Q: What does ωB97M(2)//PBE0-D3(BJ) give for the gas-phase reaction HfMe4 + H2O → HfMe3(OH) + CH4 (remark: not checked against measurements)?
A: The reaction enthalpy at 298 K is -192.5 kJ/mol.

Task: estimate the PBE0-D3(BJ)//ωB97X-D3(BJ) result for the addition MoO2I2(g) + Si2H6(g) → MoO(SiH3O)(SiH3)I2(g) (remark: not checked against measurements).
Answer: reaction enthalpy at 298 K -69.5 kJ/mol

Task: estimate the RPBE//PBE0-D3(BJ) result for the gas-phase reaction Cu(dmap)2 → CuH(dmap) + CH3N(CH3)CH2C(CH3)O (dmap: 1-dimethylamino-2-propoxide) (remark: not checked against measurements).
Answer: reaction enthalpy at 298 K 109.0 kJ/mol

Q: What does r²SCAN-D4//PBE0-D3(BJ) give for the gas-phase reaction Rh(EtCp)(cod) → Rh(CH3)(cod) + cyclo[C(CH2)CHCHCHCH] (cod: 1,5-cyclooctadiene) (remark: not checked against measurements)?
A: The reaction enthalpy at 298 K is 305.3 kJ/mol.

Task: estimate the r²SCAN-D4//PBE0-D3(BJ) result for the gas-phase reaction AgEt → AgH + C2H4 (remark: not checked against measurements).
Answer: reaction enthalpy at 298 K 96.5 kJ/mol

Q: What does optB88-vdW//PBE0-D3(BJ) give for the gas-phase reaction CF3C(O)CCOH → OHCCCO + CF3 (remark: not checked against measurements)?
A: The reaction enthalpy at 298 K is 255.4 kJ/mol.

Task: estimate the r²SCAN-D4//PBE0-D3(BJ) result for the gas-phase reaction Al(N(CH3)2)(CH3)2 → Al(CH3N)(CH3)2 + CH3 (remark: not checked against measurements).
Answer: reaction enthalpy at 298 K 326.6 kJ/mol

Task: estimate the PBE0-D3(BJ) result for the gas-phase reaction V(OtBu)4 → V(OH)(OtBu)3 + Me2C=CH2 (remark: not checked against measurements).
Answer: reaction enthalpy at 298 K 84.1 kJ/mol and reaction entropy at 298 K and 1 bar 206 J/(mol K)

Q: What does r²SCAN-D4//PBE0-D3(BJ) give for the gas-phase reaction Si2H6 → SiH4 + SiH2 (remark: the same calculation in ωB97M-V missed its lab check)?
A: The reaction enthalpy at 298 K is 248.5 kJ/mol.

Task: estimate the ωB97M(2)//PBE0-D3(BJ) result for the gas-phase reaction Al(CH2CHCH2)I2 → Al(CH2CHCH2)I + I (remark: not checked against measurements).
Answer: reaction enthalpy at 298 K 330.0 kJ/mol

Q: What does optB88-vdW//PBE0-D3(BJ) give for the gas-phase reaction Al(CH3CH(CH2)CH3)2F → Al(CH3CH(CH2)CH3)(CH3)F + CH3CHCH2 (remark: not checked against measurements)?
A: The reaction enthalpy at 298 K is 70.5 kJ/mol.

Q: What does optB88-vdW//PBE0-D3(BJ) give for the gas-phase reaction Ni(tmeda)Cl2 → Ni(tmeda)Cl + Cl (tmeda: tetramethylethylenediamine) (remark: not checked against measurements)?
A: The reaction enthalpy at 298 K is 313.8 kJ/mol.

Q: What does CCSD(T)//PBE0-D3(BJ) give for the gas-phase reaction Al(OtBu)3 + H2S → Al(OtBu)2(SH) + tBuOH (remark: not checked against measurements)?
A: The reaction enthalpy at 298 K is 30.4 kJ/mol.

Task: estimate the PW6B95-D3(BJ)//ωB97X-D3(BJ) result for the gas-phase insertion Pt(MeCp)(CH3)3 + SiCl2 → Pt(SiCl2CH3)(MeCp)(CH3)2 (remark: the same calculation in ωB97M-V missed its lab check on transition metals' reaction enthalpies).
Answer: reaction enthalpy at 298 K -294.8 kJ/mol

Q: What does CCSD(T)//ωB97X-D3(BJ) give for the gas-phase reaction HfCpCl3 + B(OH)(OSiH3)2 → Hf(OB(OSiH3)2)Cl3 + CpH (second reactant: a molecular model of boron's hydroxyl; surface modeled: silica) (remark: not checked against measurements)?
A: The reaction enthalpy at 298 K is 29.3 kJ/mol.

Q: What does PBE0-D3(BJ)//ωB97X-D3(BJ) give for the gas-phase reaction SiCl(CH3)3 + Si(OH)(NH2)3 → Si(CH3)3(OSi(NH2)3) + HCl (second reactant: a molecular model of a silanol on nitride; surface modeled: silicon nitride) (remark: not checked against measurements)?
A: The reaction enthalpy at 298 K is -8.5 kJ/mol.